Simulation summary

Compound; System; Functional; Remark; Result
low-density a-InGaZnO4 model with ρ = 4.75 g·cm⁻³; "H that isn't a hydroxyl's at an O vacancy holding one H (charge 0; with one electron trapped on metals)"; HSE06 on r2SCAN geometries; "not checked against measurements; a learned potential made the glass; such forms are almost never the stable ones; some sites may ionize in a larger cell; some sites have a separate and much higher structure than the next lower charge's"; "Fermi contact term for ¹H, mean over the 6 sites bonded to 1 In and 1 Ga 22 MHz; Fermi contact term for ¹H, mean over the 5 sites bonded to 1 In and 1 Zn 38 MHz"
amorphous In-Ga-Zn oxide (In:Ga:Zn = 3:1:1); "H atom (neighbours In at 1.83 Å (which has 5 O), In at 1.97 Å (4 O); nearest O at 2.79 and 2.79 Å) at an O vacancy holding one H (charge 0; as H on metal; the missing O was bonded to 3 In; nearest metals In at 2.0 Å, In at 2.1 Å, In at 2.1 Å, Ga at 3.5 Å and In at 3.8 Å)"; HSE06 on r2SCAN geometries; "not checked against measurements; a learned potential made the glass; it may ionize in a larger cell; this form is never the stable one in HSE06"; "¹H isotropic hyperfine coupling constant 89 MHz; smallest-magnitude eigenvalue of the ¹H hyperfine matrix 85.0 MHz; principal value of A(¹H) with the second-largest magnitude 87.0 MHz; largest-magnitude eigenvalue of the ¹H hyperfine matrix 94.0 MHz"
amorphous ternary oxide containing indium and gallium in a mole ratio of 1 to 5; "H atom (neighbours Ga at 1.61 Å (which has 5 O); nearest O at 2.61 and 2.73 Å) at an O vacancy holding one H (charge 0; as H on metal; the missing O was bonded to 3 Ga; nearest metals Ga at 2.1 Å, Ga at 2.3 Å, Ga at 2.5 Å, Ga at 3.2 Å and In at 3.4 Å)"; r²SCAN; "not checked against measurements; a learned potential made the glass; this form is never the stable one in HSE06"; "¹H isotropic hyperfine coupling constant 3.9 MHz; smallest-magnitude eigenvalue of the ¹H hyperfine matrix 2.9 MHz; principal value of A(¹H) with the second-largest magnitude 3.0 MHz; largest-magnitude eigenvalue of the ¹H hyperfine matrix 5.7 MHz"
amorphous mixed oxide of indium, gallium and zinc in the atomic proportions 5:1:3; "H atom (neighbours Zn at 1.63 Å (which has 3 O), Zn at 1.77 Å (4 O); nearest O at 2.71 and 2.71 Å) at an O vacancy holding one H (charge 0; as H on metal; the missing O was bonded to 2 In and 2 Zn; nearest metals Zn at 2.0 Å, In at 2.1 Å, In at 2.1 Å, Zn at 3.2 Å and Zn at 3.5 Å)"; LAK on r2SCAN geometries; "not checked against measurements; a learned potential made the glass; it may ionize in a larger cell; this form is never the stable one in HSE06"; "¹H isotropic hyperfine coupling constant 65.1 MHz; smallest-magnitude eigenvalue of the ¹H hyperfine matrix 62.7 MHz; principal value of A(¹H) with the second-largest magnitude 63.2 MHz; largest-magnitude eigenvalue of the ¹H hyperfine matrix 69.2 MHz"